Compound	Space group	Case	Theory	Remark	Result
YHO	Pnma	-	r2SCAN+D4	-	D_calc 4.73 g/cm³; signed distance to the hull of all other phases (positive above) -26 meV/atom
CrSI	Pmmn	-	HSE06	-	calculated minimum vertical gap between the valence and conduction bands 1.52 eV
Li2ZnF4	C2/m, monoclinic	-	Boltzmann equation in r2SCAN	-	fraction of the phonon thermal conductivity carried by interband tunneling at 300 K (r2SCAN BTE) 14 %; directionally averaged lattice thermal conductivity κL at 300 K from the r2SCAN phonon BTE 3.36 W/m·K; lattice thermal conductivity anisotropy κ_max/κ_min at 300 K (r2SCAN) 1.9; κ_lat along the lowest-conductivity axis (T = 300 K, r²SCAN) 2.13 W/m·K; mode-averaged phonon linewidth normalized by frequency at 300 K with the r2SCAN meta-GGA 6.5 %
Ba3Pb5S8	P1	-	r2SCAN+rVV10	-	magnetic moment per atom 0.00 μB per atom
MoSi2-type Ti2Pd	I4/mmm	-	phonons alone in r2SCAN, at 300 K	-	electron λ_mfp(300 K) 7.8 nm
gamma-CuBr	F-43m, cubic	-	r2SCAN, with polar phonons by Feynman's polaron	-	effective mass of the large electron polaron 0.215 mₑ; m_pol* (large hole polaron) 1.826 mₑ
Ba2Pt	Fm-3m, cubic	-	r2SCAN+rVV10	-	E_f -0.66 eV per atom
BiF4	I4/mmm, tetragonal	-	r2SCAN+rVV10	-	calculated bandgap 0.00 eV
MgTiN2	P-6m2, hexagonal	-	r2SCAN+rVV10	-	E_f -1.42 eV per atom
ordered Rb0.5Li0.5Br	Cmc21, orthorhombic	-	r²SCAN	without LO-TO splitting	highest Γ-point phonon frequency 347 1/cm
CaPd2Ge2	I4/mmm	-	r²SCAN	-	√⟨v_F²⟩ 6.58 10⁵ m/s
Ca2Cu2Br	P63/mmc, hexagonal	-	r2SCAN+rVV10	-	spin polarization of the current (negative for minority spin) 0.0 %; √⟨v_F²⟩ 6.20 10⁵ m/s; smallest unscreened plasma frequency for any polarisation direction 0.84 eV; ρ × λ 19.4 10⁻¹⁶ Ω m²; minimum ρλ over the transport axes 13.2 10⁻¹⁶ Ω m²; worst-axis ρλ product 322.7 10⁻¹⁶ Ω m²
NOF3	P-3m1	-	the Bethe-Salpeter equation for an X-ray absorption spectrum (on r2SCAN's bands)	-	BSE absorption cross-section at the first F K-edge peak 4.559 Mb
Ta2FeH2	I4/mmm, tetragonal	-	r²SCAN	-	magnetic moment per atom 0.00 μB per atom
K2Na3TlO4	Pmc21, orthorhombic	temperature: 300, mass of: Tl, mass: 114.8	Boltzmann equation in r2SCAN, with Tl's mass set to 114.8	-	Tr(κph)/3 at T = 300 K from the phonon Boltzmann equation at the r2SCAN level, with one atomic species assigned a different mass 1.15 W/m·K; maximum directional κL at 300 K from the r2SCAN phonon Boltzmann transport equation with one element's mass modified 1.37 W/m·K; lattice thermal conductivity along the least conductive direction at 300 K (BTE, r2SCAN, one element's atomic mass modified) 0.95 W/m·K; r2SCAN-BTE phonon thermal conductivity anisotropy factor (highest/lowest direction) at 300 K after changing the atomic mass of one element 1.44; mean phonon thermal conductivity of the isotopically pure crystal at 300 K from the Boltzmann transport equation in r2SCAN, with the mass of one element altered 1.16 W/m·K; average phonon linewidth-to-frequency ratio at 300 K from the r2SCAN Boltzmann transport equation with the mass of one element modified 4.7 %
wurtzite MgS	-	-	r²SCAN	-	maximum electromechanical coupling coefficient k_t² 6.7 %; maximum longitudinal piezoelectric strain coefficient 12.4 pC/N; maximum longitudinal piezoelectric constant e33 0.61 C m⁻²; maximum e31,f 0.55 C m⁻²; highest longitudinal piezoelectric g constant 178.0 mV m/N; (e31,f²/ε)_max 4.8 GPa